intermetallic Pd$_2$Zn$_6$Al (space group C2/m) / r²SCAN / number of electrons in occupied 4d states per Pd atom 9.5 / Pd 4d-band center vs. E$_F$ (occupied states) -3.57 eV / number of electrons in occupied 3d states per Zn atom 10 / Zn 3d-band center vs. E$_F$ (occupied states) -7.79 eV / number of electrons in occupied 3p states per Al atom 2.7 / Al 3p-band center vs. E$_F$ (occupied states) -4.04 eV
potassium uranium hafnium sulfide (K$_3$U$_2$HfS$_6$) (space group C2/m) / r²SCAN / number of electrons in occupied 3p states per S atom 4.7 / S 3p-band center vs. E$_F$ (occupied states) -4.35 eV